Formula, Space group, System, Functional, Remark, Electron affinity [eV]
RbNbCl6, "R-3m, #166", "(11-20)-oriented surface, 9.6 Å thick", r²SCAN+rVV10, -, 5.2
In4GaAsSb4, "R3m, #160", "(11-20)-oriented surface, 6.7 Å thick", DFT-PBEsol, -, 4.5
Be2HgZnS4, Cm, "(010) surface, 7.3 Å film", HSEsol, -, 3.4
KICl2, P63/mmc, "(11-20) surface, 10.0 Å film", DFT (LDA), -, 4.0
Ta2VO6, P42/mnm, "(100) surface, 4.8 Å film", r²SCAN+rVV10, not the ground state, 4.3
CuBiS2, "Fdd2, #43", "(100)-oriented surface, 9.5 Å thick", hybrid DFT (HSE06), -, 3.5
Na3AuO2, "P42/mnm, #136", "(100)-oriented surface, 14.5 Å thick", SOGGA, -, 1.9
cubic Rb3Bi, "Fm-3m, #225", "(110)-oriented surface, 12.6 Å thick", DFT-PBEsol, -, 2.4
cotunnite-type MnF2, Pnma, "(001) surface, 13.7 Å film", DFT-PBEsol, not the ground state, 3.9
NaLuSe2, R-3m, "(11-20) surface, 8.0 Å film", hybrid DFT (HSE06), -, 2.5
BaSrSi, "Pnma, #62", "(100)-oriented surface, 4.2 Å thick", DFT (r2SCAN), -, 1.8
WSTe, "R3m, #160", "2D sheet, 2-layer stack", HSE06+D3, doubtful, 2.9